Calculated properties

## CoAu₂Zn₅ (I4/mmm)
r²SCAN results
atomic volume: 14.2 Å3/atom

## RhAsS (P2₁3)
DFT-LDA results
computed band gap E_g: 1.13 eV
measured: RhAsS (phase not stated): band gap = 1.2 eV

## VBr₂I (Cmcm), S atom occupying a Br lattice site, 1/16 substitution
r2SCAN+D3(BJ) results
remark: doubtful: the cells may differ in a second way, such as a distortion that only some of them made, so their differences needn't come from the stated change
DOS within ~0.4 eV of E_F: 0.333 states/eV per atom
spin polarization around the Fermi energy: 98.56 %

## SrMgO₂ (P3₁21)
HSEsol results
CBM effective mass: 0.40 mₑ

## TiPd14Sn (P4/mmm)
HSE results
DOS within ~0.4 eV of E_F: 0.628 states/eV per atom

## Ca₅ZnIn₄(110) (P4/mmm), slab thickness = 8.0 Å
r2SCAN+SOC results
remark: doubtful: the cells may differ in a second way, such as a distortion that only some of them made, so their differences needn't come from the stated change
DOS within ~0.2 eV of E_F: 0.655 states/eV per atom

## Mn4AlSnC2 (P-6m2), neutral C vacancy, 32-atom cell
r²SCAN results
remark: not the ground state
DOS within ~0.4 eV of E_F: 0.480 states/eV per atom
spin polarization around the Fermi energy: -37.66 %
net spin magnetic moment per cell: 43.08 Bohr magnetons
maximum atom-resolved spin moment: 3.101 Bohr magnetons

## half-Heusler TiPtGe (F4̄3m), Cr atom occupying a Ti lattice site, 1/8 substitution
BEEF-vdW results
net spin magnetic moment per cell: 2 Bohr magnetons
maximum atom-resolved spin moment: 2.586 Bohr magnetons

## CuNi₅Ag₆Al₄ (Fmm2)
r²SCAN results
mean nearest-neighbour (NN) distance of nickel for a coordination number of 12: 2.690 angstrom

## PaCl₄(001) (I4₁/amd), slab thickness = 9.4 Å
r²SCAN results
conduction band minimum below the vacuum level: 4.86 eV

## MgRh₂Al (Fm3̄m), neutral C in an interstitial position, 32-atom supercell
r²SCAN results
DOS within ~0.4 eV of E_F: 0.263 states/eV per atom

## CaAg₂In₅ (Immm), Li atom occupying an Ag lattice site, 1/6 substitution
PET-MAD-S 1.6 (machine-learned potential) results
energy of substitution: -0.23 eV

## ZrSnS₂Te₂ (Cm), neutral antisite Sn on the Te sublattice (site 1 of 3), 24-atom supercell
revPBE0 results
computed max. energy gap near E_F: 1.398 eV
computed occupied-unoccupied gap: 1.398 eV

## Hf₄C₂AsS (P6̄m2)
GGA-PBEsol results
lowest optical phonon frequency at Γ (imaginary shown as negative): 79.03 cm^-1

## Bi₂Se₃O₁₀ (C2/c)
B3PW91 results
computed max. energy gap near E_F: 5.433 eV
computed occupied-unoccupied gap: 5.433 eV

## MgSnZn₂O₄(010) (Cm), slab thickness = 6.7 Å
HSE results
remark: doubtful: it includes the strain energy of another functional's geometry
E_surf: 0.40 J/m^2